Simulation summary

crystal	symmetry	system	theory	remark	result
Al₃Ni₂	P3̄m1	F trapped at a vacancy of Ni, relative to the defect-free crystal, F adjacent to 2 Al, HF as F source and H₂ as by-product, pure Ni as reservoir for the removed Ni	RPBE on rescaled r2SCAN geometries	not checked against measurements	solution energy E_sol excluding zero-point energy 1.57 eV; solution energy including r2SCAN zero-point energy 1.51 eV
MgO	Fm-3m	Nb on Mg's site, charge +1, spin 1, about D4h symmetry, nucleus: O with 6 Mg at 2.07 to 2.11 Å, 4.71 Å from the atom with the most spin, mean of 8 alike	DD-PBE0 on HSE06 geometries	-	¹⁷O A_iso -0.30 MHz; ¹⁷O anisotropic HFCC A_aniso (A∥ = A_iso + 2A_aniso) -0.14 MHz; oxygen-17 quadrupole coupling constant (QCC) 0.13 MHz; net spin within the atom's Voronoi cell 0.001 electrons
HfSiO₄ with an amorphous structure	-	reaction Si-O + NH3 → Si-NH2 + H-O of one molecule with one Si-O bond, lowest of all such bonds tested	PBE0-D3(BJ) on r2SCAN+rVV10 geometries	barely checked against measurements; a learned potential made the glass; probably about 0.2 eV too low, to judge by coupled cluster on molecules; the search is unsure in glasses with a metal; the attacked bond doesn't fully break	saddle-point energy (isolated molecule + pristine glass taken as zero) -0.10 eV
CoSi	P2₁3	free-standing 0.62 nm thick (110) film, 12-layer slab, both surfaces Si-terminated, cut 0.58 Å above the underlying Co/Si layer, 3.7 Cl atoms/nm² ordered on the upper surface only, T = 300 K, transport along [11̄0]	DFT (r2SCAN)	not checked against measurements; magnetic here, unlike the bulk, perhaps spuriously; functionals differ widely on its moments; very sensitive to the Fermi level	ballistic conductance per unit width G/W 0.790 G₀/nm; area-normalized ballistic conductance 0.0988 ×10¹⁵ S/m²; conductance per unit cross section relative to bulk in the ballistic limit 1.50; conductivity relative to bulk at the same constant relaxation time 2.67; relative contribution of the majority spin channel to the total ballistic conductance 87 %; G_bal/G_bal,clean along the same crystal direction 0.612
reaction Ru(MeCp)2* → Ru(MeCp)* + (MeCp)* on Ru(0001) precovered with 7.5 O per nm²	-	1.59 nm² of surface per periodic cell	harmonic transition-state theory on optB88-vdW//rev-vdW-DF2	the same calculation in rev-vdW-DF2 missed its lab check on clean surfaces' barriers; DFT didn't follow the whole path; may be too fast, as any rise to the separated fragments isn't counted	log10 of the rate constant of the forward reaction in s⁻¹ at 200 °C -5.5; log10 of the rate constant of the forward reaction in s⁻¹ at 300 °C -2.2; log10 of the rate constant of the forward reaction in s⁻¹ at 400 °C 0.0; log₁₀ of the reaction probability per gas-surface collision at 300 °C, without blocking by the layer -7.5
amorphous In-Ga mixed oxide with a molar In-to-Ga ratio of 1:5	-	O atom (bonded to 2 Ga at 1.77 to 1.79 Å), no defects, quench #4	HSE06 on r2SCAN geometries	such values missed their lab check; a learned potential made the glass	electric quadrupole coupling constant C_Q of the O-17 nucleus 5.25 MHz
Si3≡Si• dangling bond near the HfSiO₄/Si(001) interface	-	0.5 Å into the Si from interface 2, the lower (001) face of Si against HfSiO4, total charge 0, reaction: Si-H + H′2 → Si-H′ + HH′	DFT (r2SCAN)	one path at one site in one model; the same calculation in HSE06 missed its lab check	energy barrier from the initial state to the transition state 2.44 eV; reverse energy barrier 2.45 eV; ΔE_rxn -0.02 eV
SMoSe/SeMoS bilayer of Janus MoSSe in the AbA BcB configuration	-	-4% equibiaxial strain, bottom-up stacking notation, uppercase anions	DFT (LDA)	not checked against measurements	vacuum-aligned VBM (upper-side vacuum) -6.117 eV; conduction band minimum relative to the top vacuum level -4.884 eV
β-Si₃N₄(0001) covered with NH₂ (6.0 nm⁻²) and NH (6.0 nm⁻²)	-	band of the antisymmetric N-H stretch of weakly hydrogen-bonded NH2 bonded to Si (one mode per cell) at the reacting site before the step N-H* + SiHCl3 → N-SiHCl2* + HCl, cell covering 1.5 square nanometres	rev-vdW-DF2	-	average length of the stretching bonds 1.021 Å
bare a-InGaZnO₄	-	etch step *InCl + HCl(g) → *InCl-Cl + H (on 1 O) (HCl splitting its H-Cl bond; once the site has reacted with 1 HCl), starting coordination of one In at the site: 4 O at 1.96, 2.01, 2.13, 2.22 Å, A_cell = 1.16 nm²	r2SCAN+rVV10	one patch of a glass that a learned potential made; the reference surface relaxed to a lower form; the site starts with other ligands than the equation's	HOMO level of the slab before the etch step (E_vac = 0) -6.98 eV; slab LUMO energy vs. vacuum before the reaction step -5.25 eV; change Δp in the outward component of the cell's electric dipole moment from the starting surface to the final state with products adsorbed 0.06 e Å
amorphous Ga-Zn mixed oxide with a molar Ga-to-Zn ratio of 1:5	-	O atom (bonded to 3 Zn; to 4 Zn without the defect; 3.80 Å from the defect) at an O vacancy (charge 0; the missing O was bonded to 4 Zn; nearest metals Zn at 1.5 Å, Zn at 1.8 Å, Zn at 1.9 Å, Zn at 2.5 Å and Zn at 3.3 Å)	HSE06 on r2SCAN geometries	such values missed their lab check; a learned potential made the glass	electric quadrupole coupling constant C_Q of the O-17 nucleus -1.88 MHz
LiNbO3-type TaLiO₃	-	Cu_Ta center	hybrid DFT (HSE06)	-	d_min(Cu–O), q = -2 1.97 Å; off-centre displacement of the Cu atom at charge -2 0.08 Å; d_min(Cu–O), q = -3 2.00 Å; off-centre displacement of the Cu atom at charge -3 0.10 Å; d_min(Cu–O), q = -4 2.11 Å; off-centre displacement of the Cu atom at charge -4 0.08 Å